Computed values

| Compound | Method | Remark | Result |
|---|---|---|---|
| film of hexagonal MoC (101̄0) on trirutile MgSb₂O₆ (100) | r2SCAN+rVV10 with HSE06 band edges | this method failed a lab check: a barrier's change between two metals on one substrate | electron barrier -0.0653 eV; hole barrier 3.34 eV |
| film of cubic LaZn (100) on cubic SrO (100) | r2SCAN+rVV10 with HSE06 band edges | this method failed a lab check: a barrier's change between two metals on one substrate | electron barrier 1.32 eV; hole barrier 3.46 eV |
| C₄₉-TiSi₂/GaP (110) metal-semiconductor junction | r2SCAN with HSE06 band edges | this method failed a lab check: a barrier's change between two contacts on one III–V crystal; this method failed a lab check: a barrier's change between two nitrides or other such compounds on Si or Ge | electron barrier 1.23 eV; hole barrier 1.00 eV |
| 1L WSe₂/Pd (110) interface | r2SCAN+rVV10 with HSE06 band edges | this method failed a lab check: a barrier's change between two contacts, against spectra | electron barrier 1.06 eV; hole barrier 0.687 eV |
| film of body-centered tetragonal In (001) on cubic InSb (100) | r2SCAN+rVV10 with HSE06 band edges | this method failed a lab check: a barrier's change between two metals on one substrate | electron barrier -0.0724 eV; hole barrier 0.161 eV |
| film of cubic TaN (100) on cubic CaO (100) | r2SCAN+rVV10 with HSE06 band edges | this method failed a lab check: a barrier's change between two metals on one substrate | electron barrier 1.51 eV; hole barrier 3.81 eV |
| film of fcc Au (100) on tetragonal ZnGa₂Te₄ (100) | r2SCAN+rVV10 with HSE06 band edges | this method failed a lab check: a barrier's change between two metals on one substrate | electron barrier 1.01 eV; hole barrier 0.533 eV |
| film of D03 LaMg₃ (100) on hexagonal BN (0001), lattice match 2 | r2SCAN+rVV10 with HSE06 band edges | this method failed a lab check: a barrier's change between two metals on one substrate | electron barrier 1.12 eV; hole barrier 4.40 eV |
| film of tetragonal FePd (001) on rock-salt MgO (100) | r2SCAN+rVV10 with HSE06 band edges | this method failed a lab check: a barrier's change between two metals on one substrate | electron barrier 3.72 eV; hole barrier 2.97 eV |
| NbSi2 on InAs(110) | r2SCAN with HSE06 band edges | this method failed a lab check: a barrier's change between two contacts on one III–V crystal; this method failed a lab check: a barrier's change between two nitrides or other such compounds on Si or Ge | electron barrier -0.425 eV; hole barrier 0.674 eV |
| P63/mmc MnSb(10-10) on Fm-3m NaBr(110) | r2SCAN+rVV10 with HSE06 band edges | this method failed a lab check: a barrier's change between two metals on one substrate | electron barrier 2.05 eV; hole barrier 3.29 eV |
| film of rhombohedral Ti₈C₅ (0001) on hexagonal AlN (0001)A, lattice match 2 | r2SCAN+rVV10 with HSE06 band edges | this method failed a lab check: a barrier's change between two metals on one substrate | electron barrier 2.86 eV; hole barrier 2.78 eV |
| film of tetragonal Sr₂Nb₅O₉ (001) on orthorhombic SrHfO₃ (010) | r2SCAN+rVV10 with HSE06 band edges | this method failed a lab check: a barrier's change between two metals on one substrate | electron barrier 1.07 eV; hole barrier 4.67 eV |
| film of bcc Cr (110) on rhombohedral B₆P (101̄1) | r2SCAN+rVV10 with HSE06 band edges | this method failed a lab check: a barrier's change between two metals on one substrate | electron barrier 1.34 eV; hole barrier 1.86 eV |
| P213 PtAl(100) on Pmc21 AlGaN2(010) [wurtzite (10-10)] | r2SCAN+rVV10 with HSE06 band edges | this method failed a lab check: a barrier's change between two metals on one substrate | electron barrier 2.08 eV; hole barrier 2.31 eV |
| Al3Sc(111) on AlF3(11−20) (rhombohedral trifluoride structure) | r2SCAN+rVV10 with HSE06 band edges | - | electron barrier 1.83 eV |